Calculated properties

When Tm2SiI2 (#166) is calculated with optB86b-vdW (remark: 4f moments left out), the net magnetic moment per unit area of a freestanding monolayer is 0 μB per nm². We ran rev-vdW-DF2 on TbHCl2 (P63/mmc) (remark: 4f moments left out) and found that its net magnetic moment per unit area of a freestanding monolayer is 0 μB per nm².